First-principles data

Co2V2O5(SeO3)2 (P21/m) was studied in r2SCAN+U, where its energy separation to the next valence band of the same spin equals 0.00 eV. Within r²SCAN, VMoCo6 (P-6m2) is found to have a C_abs/V of a small sphere in water (400–700 nm) of 5.8 μm²/μm³ and a C_abs/V of a small sphere in water (700–1350 nm) of 1.8 μm²/μm³. Within HSE06, CePuCl5 (P21/m) is found to have a theoretical minimum vertical gap between the valence and conduction bands of 0.81 eV. Zr3Pt2In3 (P-62m) was studied in r²SCAN, where its density of states at the Fermi energy equals 0.49 per eV per atom.